{"compound": "Al3Y", "space_group": "P63/mmc", "system": "0.2 at.% excess Al", "method": "r2SCAN + dilute-defect thermodynamics", "remark": "this method missed its lab check on diffusion in compounds; a lower path may exist", "c-axis effective activation energy for diffusion mediated by Y vacancies at 300 °C, E_f + Em [eV]": 4.29, "effective activation energy for divacancy-mediated diffusion along the c axis at 300 °C (formation + migration) [eV]": 4.23, "effective activation energy of Y interstitial diffusion along the c axis at 300 °C (formation + migration) [eV]": 8.24}
{"compound": "YSi", "space_group": "#63", "system": "0.2 at.% excess Y", "method": "PBEsol + dilute-defect thermodynamics", "remark": "the same calculation in r2SCAN missed its lab check on diffusion in compounds", "apparent activation energy for a-axis diffusion by the Y vacancy mechanism at 300 °C, vacancy formation plus migration [eV]": 6.22, "effective activation energy for diffusion along a via the Y antisite-vacancy pair at 300 °C (formation + migration) [eV]": 3.64, "effective activation energy for Y interstitial-mediated diffusion along the a axis at 300 °C (formation + migration) [eV]": 5.20}